DFT results

AgO<sub>4</sub>I in I-42m, (100)-oriented surface, 10.4 Å thick film | RPBE | IP: 6.6 eV
chalcopyrite ZnGeP<sub>2</sub> in I-42d, (110)-oriented surface, 7.8 Å thick film | HSE06@PBE | IP: 5.8 eV
rock-salt LiCl, (001)-oriented surface, 10.3 Å thick film | PBE+D3 | IP: 7.0 eV
InS in P-6m2, freestanding sheet, 2 ML | HSEsol | IP: 6.6 eV